formula  system  method  remark  bond length Ru-O [Å]  shortest bond length Ru-Ru [Å]  longest bond length Ru-Ru [Å]  bond length Ru-B (to the adsorbate) [Å]
0.25 ML O(hcp)/Ru(0001)-(2×2)  surface Ru atom (bonded to O and 9 Ru, and to B of the adsorbate; 1.2 Å below the adsorbate-free surface's top heavy atom) beside reacted BH3 (split into BH2 (on O and Ru) and H (on Ru)), adsorption density 0.99 nm⁻²  r²SCAN+rVV10  other products may be lower  2.12  2.57  2.80  2.26